Computed values

* CuSc4C2S in P-6m2, No. 187: r²SCAN mean net atomic charge of Sc from Bader analysis 1.70 e, mean net atomic charge of Cu from Bader analysis -1.01 e, mean net atomic charge of C from Bader analysis -2.20 e, mean net atomic charge of S from Bader analysis -1.40 e
* InAuHf4N2 in P-6m2, No. 187: r²SCAN mean net atomic charge of Hf from Bader analysis 1.63 e, mean net atomic charge of Au from Bader analysis -1.54 e, mean net atomic charge of In from Bader analysis -0.92 e, mean net atomic charge of N from Bader analysis -2.02 e